Within TASK on r2SCAN geometries, α-Ga2O3 (R-3c) with Nb on 3.12% of the Ga sites (1.3×10²¹ cm⁻³) (periodic array of neutral dopants, at the undoped r2SCAN lattice, no spin-orbit coupling) (remark: not checked against measurements) is found to have a mean energy of the lowest minority-spin Nb d level in the conduction band (above the valence band edge) of 6.76 eV, a bottom of the lowest minority-spin Nb d level in the conduction band (above the valence band edge) of 6.69 eV, a top of the lowest minority-spin Nb d level in the conduction band (above the valence band edge) of 6.83 eV, a filling of the lowest minority-spin Nb d level in the conduction band of 0.0 % and a share on Nb of the lowest minority-spin Nb d level in the conduction band of 71 %.